formula & system & theory & remark & result \\
\hline
fluorinated monoclinic HfO2(-111), with 18.3 F per nm² & C atom (bonded to H, 2 C and Zr; one of 5 alike) of intact adsorbed ZrCp(NMe2)3, coverage 0.76 per nm² & PBEsol ΔSCF on r2SCAN+rVV10 geometries & not checked against measurements; the surface is metastable, as it has a lower form; partly dissociated, with a bond stretched by over 18%; a bond of the surface opens & shift in C 1s binding energy relative to the C with H, 2 C and Zr neighbours in gaseous ZrCp(NMe2)3 1.21 eV \\
SiO$_2$ (amorphous, 4.1 surface F per nm²) & C atom (bonded to H and 2 C; one of 3 alike) of intact adsorbed pyridine, adsorption density 0.69 nm⁻² & r2SCAN ΔSCF on r2SCAN+rVV10 geometries & not checked against measurements; one small patch, and a learned potential made the glass; the surface is metastable, as it has a lower form & C 1s core-electron binding-energy shift relative to C bonded to H and 2 C in pyridine vapor, mean over 3 such atoms 0.83 eV; initial-state part of the C 1s shift (relative to C bonded to H and 2 C in gaseous pyridine, a mean over 3 such atoms) 1.52 eV; final-state (screening) part of the C 1s shift (relative to C bonded to H and 2 C in gaseous pyridine, a mean over 3 such atoms) -0.69 eV \\